Calculated properties

adsorbate-free Rh(111), C atom (in C4H10AlO; bonded to H, O and 2 C) of reacted AlMe2(OiPr) (split into C4H10AlO (on Rh) and CH3 (on Rh)), 1.01 nm⁻² coverage by r2SCAN+rVV10 (remark: other products may be lower) => bond length C-H 1.10 Å, bond length C-O 1.43 Å, bond length C-C 1.51 Å, height above the adsorbate-free surface's top heavy atom 3.3 Å
gaseous N,N'-dimethyl-2,4-pentanediimine (enamine) (Hnacnac), C atom (bonded to 3 H and C; C-C 1.50 Å), isolated, in vacuum by r2SCAN+rVV10 => bond length C-H 1.09 Å
hydroxylated monoclinic ZrO2(-111), with 4.5 bridging OH per nm², C atom (in C7H11HfN; bonded to H, 2 C and Hf; one of 5 alike) of the adsorbed product of the step O-H* + O-Hf(C5H5)(NMe2)2* → (O)2Hf(C5H5)(NMe2)* + HNMe2 (earlier: HfCp(NMe2)3 binds at O-H and loses NMe2 as HNMe2), coverage 0.75 per nm² by r2SCAN+rVV10 (remark: the product may have lower forms) => bond length C-H 1.08 Å, shortest bond length C-C 1.41 Å, longest bond length C-C 1.42 Å, bond length C-Hf 2.54 Å, height above the adsorbate-free surface's top heavy atom 2.4 Å
ordered Hf₀.₅Zr₀.₅O₂ (Pc, #7), C_O-Hᵢ complex, polar o-phase, alternating Hf/Zr (001) layers, q = -1, 4-coordinate O site, defect point group C1 by r²SCAN => bond length C-H (at the defect) 1.097 Å, net spin moment 0 μB